First-principles data

one-shot HSE06 on r²SCAN+rVV10 orbitals and geometries gives a freestanding ZrO2 membrane with (111) faces and 5 cation layers, derived from the polar oIII polymorph (Pca2_1) (polar axis along c, 1×2 cell, F⁻ adsorption on the positive face and F-for-O substitution on the negative face, 3 of each per 92 Å² cell) (remark: not checked against measurements; the k-mesh can miss a band edge) an IP of the P+ surface of 7.70 eV, an ionization energy of the negative polar surface of 7.32 eV, a P+ surface electron affinity of 2.49 eV, an electron affinity E_vac − EC on the side with negative bound polarization charge of 2.11 eV and a calculated energy gap (counting any surface states) of 5.21 eV.

r²SCAN+rVV10 predicts that polar orthorhombic (Pca21) Hf0.5Zr0.5O2 with Ge on 6.25% of the cation sites ((001) film at 0% biaxial strain, one quasi-random Hf15Zr15Ge2O64 cell, uniform polarization reversal through the tetragonal structure) (remark: this method missed its lab check; the tetragonal structure is distorted; real films switch at far lower fields) has an ideal coercive field from the steepest point of the switching energy profile, forward of 8.4 MV/cm and an intrinsic switching field from the maximum slope of the energy path, backward of 9.4 MV/cm.

HSE06 hybrid DFT predicts that a N_i center in rutile germanium dioxide [P42/mnm, no. 136] (at the lowest point of the migration energy curve) (remark: not checked against measurements) has a relaxation volume ΔV_rel of the +1 charge state, Fermi energy at the valence band edge of 12.1 Å^3 and a ΔV_rel (q = +1, EF = EC) of 20.6 Å^3.

PBEsol + Boltzmann transport with a constant relaxation time gives YAgSi [P-62m, no. 189] (crystal structure from r2SCAN) (remark: the same calculation in r2SCAN missed its lab check on Hall coefficients for a constant mean free path; so anisotropic that a polycrystal's value can lie far from the mean) a weak-field ordinary Hall coefficient at 295 K with the magnetic field along the a axis of -38.2 ×10⁻¹⁰ m³/C, a normal Hall coefficient at 295 K in a weak magnetic field parallel to c (negative for n-type conduction) of 57.4 ×10⁻¹⁰ m³/C and a directionally averaged low-field Hall coefficient R0 at T = 295 K of -6.37 ×10⁻¹⁰ m³/C.

PBEsol + Boltzmann transport with a constant mean free path gives gamma-Nb4N3 (crystal structure from r2SCAN) (remark: the same calculation in r2SCAN missed its lab check) an apparent carrier conc. n_Hall at 295 K (from magnitude of avg. RH) of 13.0 ×10²² cm⁻³ and a Hall mobility at 295 K divided by the mean free path in nm of 0.466 cm² V⁻¹ s⁻¹.

CCSD(T)//ωB97X-D3(BJ) gives gaseous GaMe2(NMe2) (name: (dimethylamido)dimethylgallium) an ionisation energy (vertical) of 8.00 eV.

harmonic transition-state theory on rev-vdW-DF2 predicts that side-chain bond scission in cyclo[C(C(CH2)(CH3))CHCHC(CH3)CHCH]* to form cyclo[C(C(CH)(CH3))CHCHC(CH3)CHCH]* and H* on Ru(10-11) (remark: this method missed its lab check on barriers) has a log10(kf/s⁻¹) at 200 °C of 9.9, a log10(kf/s⁻¹) at 300 °C of 10.5, a log10(kf/s⁻¹) at 400 °C of 10.9, a log10 of the reverse rate coefficient in s⁻¹ per surface site at 300 °C, for unit coverages of the reacting species of 7.4 and a log10 of the reaction probability per gas-surface collision at 300 °C of 0.0.

HSE06 hybrid DFT gives interstitial H near the interface of Hf0.5Zr0.5O2/SiO2 on Si(001) (2.0 Å into the amorphous Hf0.5Zr0.5O2 from interface 3, the second interface of SiO2 with Hf0.5Zr0.5O2, bonded to 1 O at charge +1, bonded to 1 Hf + 1 Zr at charge -1, Fermi level at the VBM of Si, against H2 molecules) (remark: one site in one model; its depth differs with its charge; not checked against measurements) an E^f (q = -1) of 0.84 eV.

ωB97X-D3(BJ) gives gaseous P(SiH3)3⁻ (doublet, anion of: tris(silyl)phosphine) (remark: the ion is at best metastable) a Hirshfeld charge on P of -0.32 e, a least positive Hirshfeld charge on one silyl ligand of -0.38 e, a most positive Hirshfeld charge on one silyl ligand of -0.16 e, a Hirshfeld spin population ρ_spin(P) of 0.28, a lowest Hirshfeld spin population on one silyl ligand of 0.07 and a highest Hirshfeld spin population on one silyl ligand of 0.58.

B2GP-PLYP-D3(BJ)//ωB97X-D3(BJ) predicts that the gas-phase ion-pair formation e⁻ + RhCp2 → RhCp⁺ + Cp⁻ + e⁻ (remark: not checked against measurements) has a 0 K thermochemical threshold energy of 8.72 eV.

rev-vdW-DF2 gives the reaction CNC(CH3)NC* → CH3CNC* + CN* on Rh(111) (remark: not checked against measurements) a ΔE_rxn (species adsorbed separately) of 1.34 eV.

BEEF-vdW on rescaled rev-vdW-DF2 geometries gives N substituting for one Ir atom at a depth of 2.3 Å in Al/Ir-terminated IrAl(110) (N moves off-site on relaxation) (remark: the same calculation in rev-vdW-DF2 missed its lab check on pure metals) a substitution energy E_sub with NH3 gas minus 3/2 H2 as the N reservoir and solid Ir as the Ir reservoir of 3.56 eV and a seg. energy (ref. like site at depth 4.4 Å, negative favors this site) of -0.38 eV.

LAK predicts that YZn5 [P6/mmm, no. 191] (crystal structure from r2SCAN) has a Fermi velocity averaged over the Fermi surface of 8.43 ×10⁵ m/s.

r²SCAN+rVV10 predicts that a C atom (bonded to 3 H and Al) of intact adsorbed AlMeCl2 on amorphous Al2O3 with 7.2 OH groups/nm² (adsorbed at a surface density of 0.90 × 10¹⁴ per cm²) (remark: one small patch, and a learned potential made the glass; the surface is metastable, as it has a lower form) has an interatomic distance between bonded C and H atoms of 1.09 angstrom, an interatomic distance between bonded C and Al atoms of 1.93 angstrom and a z − z(top heavy atom of the adsorbate-free surface) of 2.6 angstrom.

ωB97M-V/SMD//B3LYP-D4 gives aqueous-phase hydrolysis of the Si–O linkage in Si(CH3)3-OSiH3, a cluster mimicking a low-dielectric-constant organosilicate, with the assistance of H3PO4 (adduct-free direct pathway, 1 M etchant, 3 added explicit waters) (remark: this method missed its lab check) an electronic energy ΔE of the prereaction complex referenced to the free reactants of -37.5 kJ/mol, an electronic energy of the transition state relative to the separated reactants (Si-O forms, Si-O breaks and 2 H transfers) of 36.3 kJ/mol and an Eel(product complex) − Eel(separated reactants) of -20.0 kJ/mol.

r²SCAN-D4//ωB97X-D3(BJ) gives the gas-phase ion-pair formation e⁻ + MoCp2(OH)2 → MoCp(OH)2⁺ + Cp⁻ + e⁻ (remark: not checked against measurements; a ground state's spin is unsure) a 0 K thermochemical threshold energy of 6.92 eV.